## In5Sn6 (space group C2/m)
PET-OMAD-S (machine-learned potential) results
remark: doubtful: it relaxed to a cell whose proportions differ from the given one's by over 8%; without LO-TO splitting
maximum zone-center phonon frequency (no LO-TO splitting): 139 cm-1

## Hf$_3$Zn$_2$ (space group #123)
DFT-PBEsol results
remark: without LO-TO splitting
maximum zone-center phonon frequency (no LO-TO splitting): 176 cm-1

## CoFeGaSi (space group #216)
PET-OMat-S (machine-learned potential) results
remark: without LO-TO splitting
maximum zone-center phonon frequency (no LO-TO splitting): 292 cm-1

## Au$_3$In$_2$Pd$_4$ (space group #12)
SevenNet-l3i5 (machine-learned potential) results
remark: without LO-TO splitting
maximum zone-center phonon frequency (no LO-TO splitting): 158 cm-1

## Al$_3$RhSc$_3$Si$_2$ (space group #189)
SevenNet-l3i5 (machine-learned potential) results
remark: without LO-TO splitting
maximum zone-center phonon frequency (no LO-TO splitting): 348 cm-1

## AgAuTe (space group C2/m)
PET-OMat-S (machine-learned potential) results
remark: doubtful: it relaxed to a cell whose proportions differ from the given one's by over 8%; without LO-TO splitting
maximum zone-center phonon frequency (no LO-TO splitting): 178 cm-1

## SrMg2PtGe (space group I4mm)
PET-MAD-S 1.6 (machine-learned potential) results
remark: without LO-TO splitting
maximum zone-center phonon frequency (no LO-TO splitting): 280 cm-1

## Sc$_2$Y$_3$ (space group #15)
PET-MAD-S 1.6 (machine-learned potential) results
remark: without LO-TO splitting
maximum zone-center phonon frequency (no LO-TO splitting): 176 cm-1